Calculated properties

1. removal of one iodine atom from an isolated FeI(CO)3 molecule to leave Fe(CO)3: CCSD(T)//ωB97X-D3(BJ) (remark: not checked against measurements; some of this molecule's thresholds have a large triples correction; a ground state's spin is unsure; spin-contaminated) D_0 2.54 eV
2. gas-phase dissociation RhCp(vtms) → RhCp + SiMe3(vinyl), vtms: vinyltrimethylsilane: B2GP-PLYP-D3(BJ)//ωB97X-D3(BJ) (remark: not checked against measurements) D_0 2.69 eV
3. gas-phase Pt(C2H4)(CO)2 fragmentation yielding Pt(CO)2 and C2H4: CCSD(T)//ωB97X-D3(BJ) (remark: not checked against measurements) D_0 1.01 eV
4. the gas-phase dissociation ScCl2(NHtBu) → ScCl2 + NHtBu: CCSD(T)//ωB97X-D3(BJ) (remark: not checked against measurements) D_0 4.61 eV